Calculated properties

A neutral Se-on-W antisite in WMoSe2Te2 in P3m1 (24-atom cell, from the pure elements) was studied in DFT (LDA) (remark: doubtful: it includes the strain energy of another functional's geometry), where its formation energy equals 2.71 eV. Within DFT-PBEsol, a neutral Cd vacancy in MgCd3Zn4O8 in P3m1 (32-atom cell, from the pure elements) is found to have a formation energy of 4.70 eV. A neutral Zn-on-Pd antisite in PdZnAl4 in R-3m (relative to the pure elements, supercell of 24 atoms) was studied in PET-OMAD-S (machine-learned potential), where its formation energy equals 1.92 eV. A neutral Hf interstitial in HfTe2 in P-3m1 (under +1.2% of biaxial strain in the (0001) plane, 27-atom cell, Te-rich) was studied in DFT (LDA) (remark: doubtful: it includes the strain energy of another functional's geometry), where its formation energy equals 1.57 eV. A neutral Cl vacancy in K2PdCl4 in P4/mmm (under +0.75% of biaxial strain in the (001) plane, 28-atom cell, from the pure elements) was studied in DFT (LDA) (remark: doubtful: it includes the strain energy of another functional's geometry), where its formation energy equals 2.89 eV. Within PET-OMat-S (machine-learned potential), the neutral S vacancy (site 3 of 4) in VW2NbS8 in Pmm2 (relative to the pure elements, supercell of 24 atoms) (remark: doubtful: it includes the strain energy of another functional's geometry) is found to have a formation energy of 3.09 eV. The neutral O vacancy in alpha-lithium aluminate in R-3m (in-plane biaxial strain of -0.75%, (0001) orientation (pseudocubic {111}), 28-atom simulation cell, elemental phases as reference) was studied in DFT-PBEsol, where its formation energy equals 6.91 eV. The neutral O vacancy in sodium oxide in Fm-3m (O-rich environment, 48 atoms per supercell) was studied in MACE-MPA-0+D3(BJ) (machine-learned potential), where its formation energy equals 5.45 eV. Within DFT-PBE, the neutral H interstitial in MgCd3O4 in P-43m (relative to the pure elements, supercell of 32 atoms) (remark: doubtful: it includes the strain energy of another functional's geometry) is found to have a formation energy of 0.10 eV. A neutral Sb-on-S antisite in Sb2SSeTe in R3m (relative to the pure elements, supercell of 35 atoms) was studied in PBE+D3(BJ), where its formation energy equals 0.90 eV. A neutral B vacancy in zinc-blende BP in F-43m (54-atom cell, P-rich) was studied in PET-OMat-S (machine-learned potential), where its formation energy equals 2.82 eV. A neutral Ti vacancy in Ti2AlC MAX phase in P63/mmc (32-atom cell, from the pure elements) was studied in DFT (LDA) (remark: doubtful: it includes the strain energy of another functional's geometry), where its formation energy equals 5.98 eV.